Calculated properties

Crystal, Space group, Case, Method, Remark, net magnetic moment μ [μB/atom]
Co3Ni, R-3m, +1.5% biaxial strain parallel to (0001), LDA, -, 1.3
B8MnRe, P2/m, -, SCAN, -, 0.1
CsCl-type iron monoaluminide, -, -, PBEsol+SOC, -, 0.3
Ni8Pt, I4/mmm, FM state, N12, -, 0.6
CrNbSi6Ta4, P2/m, -, HSE06, -, 0.2
NbNi7, Fm-3m, on the lattice of NbRh7, GGA-PBEsol, -, 0.3
As5Ce, P21/m, at a pressure of 4.5 GPa, PBEsol+SOC, -, 0.0
La2NiO6V, R-3, -, LDA, -, 0.1
AlFe4Hf, F-43m, spin arrangement: tetrahedral, GGA-PBEsol, -, 0.0
S7SeSn3V, P3m1, -, HSE12s, -, 0.1
Fe2Pd3PtRe4, P4mm, -, r²SCAN, -, 0.4
GdAgOS, P4/nmm, on the lattice of GdAgOSe, HSE06, -, 1.8
FePdS2, P-6m2, at a pressure of 16 GPa, LDA, doubtful, 0.0
CrPRu, Pnma, at a pressure of 7.5 GPa, r²SCANh, -, 0.0
Cs3FeSe4, I4/mmm, -, r²SCAN, not the ground state; doubtful: the cell isn't fully relaxed, 0.6
AgCo4Ni3, P-4m2, -, r²SCAN-L, -, 1.1
SSeV, Cm, -, r²SCAN+D3(BJ), -, 0.3
CoCu, P3m1, -, PBEsol+SOC, -, 0.8
CoPtW2, Pmmm, keeping the W2IrPt lattice, LAK, -, 0.3
CsCl-type MnPd, -, -3% biaxial strain parallel to (111), MS1, not the ground state, 2.3
CsRuO3, P21/c, -, GGA-PBEsol, not the ground state; doubtful, 0.2
LiNi2, Imma, -, AM05, -, 0.3
PtS8SnV2, P2/m, -, rVV10+SOC, -, 0.2
Co5Ge2Ni2Si2, P3m1, -1% uniaxial deformation along [11-20], GGA-PBEsol, -, 0.0